Calculated properties

r²SCAN predicts that an O atom (bonded to 3 Ga; 3.43 Å from the defect) at interstitial H (charge -1; as H on metal; nearest metals Zn at 1.6 Å, In at 1.9 Å, Zn at 2.5 Å, Ga at 3.5 Å and Ga at 3.5 Å) in InGaZnO$_{4}$ in the amorphous phase (remark: not checked against measurements; a learned potential made the glass; usually not the lowest form at this charge; without the cell's charged background, about 0.2 eV higher per unit of positive charge; with the core hole its sign may differ) has an O 1s XPS binding energy shift (initial-state approximation) referenced to the mean of all O sites in the defect-free film of 0.17 eV and an initial-state O 1s core-level binding energy shift relative to the same atom in the defect-free structure of -0.33 eV.
r²SCAN predicts that an O atom (bonded to 2 Ga and 2 Zn; 3.23 Å from the defect) at interstitial H (charge -1; as H on metal; nearest metals Zn at 1.6 Å, Zn at 2.2 Å, Zn at 2.4 Å, Zn at 2.8 Å and Ga at 2.8 Å) in amorphous Ga-Zn oxide (Ga:Zn = 1:1) (remark: not checked against measurements; a learned potential made the glass; usually not the lowest form at this charge; includes a lasting rearrangement of the glass; without the cell's charged background, about 0.2 eV higher per unit of positive charge; with the core hole its sign may differ) has an O 1s XPS binding energy shift (initial-state approximation) referenced to the mean of all O sites in the defect-free film of 0.52 eV and an initial-state O 1s core-level binding energy shift relative to the same atom in the defect-free structure of 0.06 eV.
r²SCAN gives an O atom (of a hydroxyl; neighbours In at 2.10 Å (which has 6 O), Zn at 2.11 Å (4 O), Zn at 2.43 Å (5 O); H at 0.968 Å; 0.97 Å from the defect) at interstitial H (charge +1; as a hydroxyl; nearest metals Zn at 2.5 Å, In at 2.6 Å, Zn at 2.6 Å, Zn at 2.6 Å and In at 3.0 Å) in amorphous indium-zinc oxide (1:2 In:Zn) (remark: not checked against measurements; a learned potential made the glass; includes a lasting rearrangement of the glass; without the cell's charged background, about 0.2 eV higher per unit of positive charge; with the core hole its sign may differ) an O 1s XPS binding energy shift (initial-state approximation) referenced to the mean of all O sites in the defect-free film of 0.55 eV and an initial-state O 1s core-level binding energy shift relative to the same atom in the defect-free structure of 0.88 eV.
r²SCAN predicts that an O atom (bonded to 1 Ga and 3 Zn; 3.18 Å from the defect) at an O vacancy holding one H (charge +1; as H on metal; the missing O was bonded to 1 Ga and 3 Zn; nearest metals Ga at 1.8 Å, Zn at 2.0 Å, Zn at 2.3 Å, Zn at 3.1 Å and Ga at 3.4 Å) in amorphous gallium-zinc oxide (1:2 Ga:Zn) (remark: not checked against measurements; a learned potential made the glass; includes a lasting rearrangement of the glass; without the cell's charged background, about 0.2 eV higher per unit of positive charge; with the core hole its sign may differ) has an O 1s XPS binding energy shift (initial-state approximation) referenced to the mean of all O sites in the defect-free film of 0.59 eV and an initial-state O 1s core-level binding energy shift relative to the same atom in the defect-free structure of 0.19 eV.
r²SCAN gives an O atom (bonded to 3 Ga; 3.04 Å from the defect) at interstitial H (charge -1; as H on metal; nearest metals Ga at 1.5 Å, Zn at 2.4 Å, Ga at 2.5 Å, Ga at 2.9 Å and Ga at 3.3 Å) in amorphous gallium-zinc oxide (2:1 Ga:Zn) (remark: not checked against measurements; a learned potential made the glass; usually not the lowest form at this charge; without the cell's charged background, about 0.2 eV higher per unit of positive charge; with the core hole its sign may differ) an O 1s XPS binding energy shift (initial-state approximation) referenced to the mean of all O sites in the defect-free film of -0.31 eV and an initial-state O 1s core-level binding energy shift relative to the same atom in the defect-free structure of 0.07 eV.
r²SCAN gives an O atom (bonded to 2 Ga and 2 Zn; 3.55 Å from the defect) at an O vacancy holding one H (charge -1; as H on metal; the missing O was bonded to 1 In, 1 Ga and 1 Zn; nearest metals Ga at 1.8 Å, Zn at 1.9 Å, Zn at 2.5 Å, In at 2.7 Å and Ga at 3.6 Å) in amorphous In-Ga-Zn oxide (In:Ga:Zn = 2:1:2) (remark: not checked against measurements; a learned potential made the glass; it may ionize in a larger cell; metals trap two of the electrons, and in HSE06 such forms are almost never as stable as charge +1; without the cell's charged background, about 0.2 eV higher per unit of positive charge; with the core hole its sign may differ) an O 1s XPS binding energy shift (initial-state approximation) referenced to the mean of all O sites in the defect-free film of -0.10 eV and an initial-state O 1s core-level binding energy shift relative to the same atom in the defect-free structure of -0.26 eV.
r²SCAN gives an O atom (bonded to 4 In; 3.80 Å from the defect) at an O vacancy holding one H (charge -1; as H on metal; the missing O was bonded to 2 In and 2 Zn; nearest metals Zn at 1.8 Å, In at 1.8 Å, Zn at 2.3 Å, In at 2.3 Å and Zn at 3.3 Å) in amorphous indium-zinc oxide (2:1 In:Zn) (remark: not checked against measurements; a learned potential made the glass; the structure isn't a minimum in HSE06; it may ionize in a larger cell; metals trap two of the electrons, and in HSE06 such forms are almost never as stable as charge +1; without the cell's charged background, about 0.2 eV higher per unit of positive charge; with the core hole its sign may differ) an O 1s XPS binding energy shift (initial-state approximation) referenced to the mean of all O sites in the defect-free film of 0.20 eV and an initial-state O 1s core-level binding energy shift relative to the same atom in the defect-free structure of -0.16 eV.
r²SCAN gives an O atom (neighbours Ga at 1.93 Å (which has 4 O), Ga at 1.93 Å (4 O), Zn at 1.99 Å (4 O), Zn at 2.16 Å (4 O); 1.76 Å from the defect) at an O vacancy (charge +2; the missing O was bonded to 1 In, 1 Ga and 2 Zn; nearest metals Ga at 2.0 Å, Zn at 2.1 Å, Zn at 2.5 Å, In at 2.7 Å and Ga at 3.5 Å) in amorphous phase of In-Ga-Zn-O with 1:3:2 cation stoichiometry (remark: not checked against measurements; a learned potential made the glass; includes a lasting rearrangement of the glass; without the cell's charged background, about 0.2 eV higher per unit of positive charge; with the core hole its sign may differ) an O 1s XPS binding energy shift (initial-state approximation) referenced to the mean of all O sites in the defect-free film of 1.05 eV and an initial-state O 1s core-level binding energy shift relative to the same atom in the defect-free structure of 1.49 eV.
r²SCAN predicts that an O atom (bonded to 2 In and 2 Zn; 3.05 Å from the defect) (the lower in shift of 2 such) at an O vacancy holding one H (charge -1; as H on metal; the missing O was bonded to 1 In, 1 Ga and 2 Zn; nearest metals Ga at 1.9 Å, Zn at 2.1 Å, In at 2.4 Å, Zn at 2.6 Å and In at 3.3 Å) in amorphous In-Ga-Zn oxide (In:Ga:Zn = 1:1:4) (remark: not checked against measurements; a learned potential made the glass; it may ionize in a larger cell; metals trap two of the electrons, and in HSE06 such forms are almost never as stable as charge +1; without the cell's charged background, about 0.2 eV higher per unit of positive charge; with the core hole its sign may differ) has an O 1s XPS binding energy shift (initial-state approximation) referenced to the mean of all O sites in the defect-free film of 0.01 eV and an initial-state O 1s core-level binding energy shift relative to the same atom in the defect-free structure of 0.02 eV.
r²SCAN predicts that an O atom (bonded to 1 In, 1 Ga and 1 Zn; 2.74 Å from the defect) at an O vacancy (charge 0; the missing O was bonded to 2 In and 2 Zn; nearest metals Zn at 1.8 Å, In at 1.9 Å, Zn at 2.1 Å, In at 2.4 Å and Ga at 3.4 Å) in amorphous phase of In-Ga-Zn-O with 4:2:3 cation stoichiometry (remark: not checked against measurements; a learned potential made the glass; with the core hole its sign may differ) has an O 1s XPS binding energy shift (initial-state approximation) referenced to the mean of all O sites in the defect-free film of 0.12 eV and an initial-state O 1s core-level binding energy shift relative to the same atom in the defect-free structure of 0.32 eV.
r²SCAN gives an O atom (neighbours Ga at 1.92 Å (which has 6 O), In at 2.19 Å (5 O), In at 2.22 Å (6 O), In at 2.27 Å (6 O); 3.49 Å from the defect) at an O vacancy holding one H (charge +1; as H on metal; the missing O was bonded to 2 In and 2 Ga; nearest metals In at 1.9 Å, Ga at 2.0 Å, In at 2.1 Å, Ga at 2.9 Å and Ga at 3.6 Å) in amorphous In-Ga oxide (In:Ga = 2:1) (remark: not checked against measurements; a learned potential made the glass; includes a lasting rearrangement of the glass; without the cell's charged background, about 0.2 eV higher per unit of positive charge; with the core hole its sign may differ) an O 1s XPS binding energy shift (initial-state approximation) referenced to the mean of all O sites in the defect-free film of -0.34 eV and an initial-state O 1s core-level binding energy shift relative to the same atom in the defect-free structure of -0.49 eV.
r²SCAN predicts that an O atom (bonded to 3 Ga; 2.35 Å from the defect) at interstitial H (charge -1; as a hydroxyl; nearest metals Ga at 2.6 Å, Ga at 2.7 Å, Ga at 2.8 Å, Ga at 2.9 Å and Ga at 3.0 Å) in amorphous indium-gallium oxide (1:5 In:Ga) (remark: not checked against measurements; a learned potential made the glass; metals trap two of the electrons, and in HSE06 such forms are almost never as stable as charge +1; includes a lasting rearrangement of the glass; without the cell's charged background, about 0.2 eV higher per unit of positive charge; with the core hole its sign may differ) has an O 1s XPS binding energy shift (initial-state approximation) referenced to the mean of all O sites in the defect-free film of 0.98 eV and an initial-state O 1s core-level binding energy shift relative to the same atom in the defect-free structure of 0.31 eV.